DFT results

formula; symmetry; system; theory; result
Mo; Im-3m; adsorbed atomic Si on the (110) surface, unreconstructed, with the step along [1-11], on the vicinal (5 4 -1) surface with terraces 11.5 Å wide, one Si per 8.1 Å of step, with Si in the terrace's middle, bonded to 4 Mo of the terrace; DFT-PBEsol; "height h above the ideal (unrelaxed) terrace 1.70 Å; closest Si-Mo contact 2.42 Å"
Cu; Fm-3m; solute Ga on the (111) surface, unreconstructed, with the A step (close-packed, with a square microfacet), on the vicinal (557) surface with terraces 12.4 Å wide, one Ga per 7.6 Å of step, with Ga in place of a top-layer Cu atom in the terrace's middle; DFT-PBEsol; "height h above the ideal (unrelaxed) terrace 0.17 Å; closest Ga-Cu contact 2.51 Å"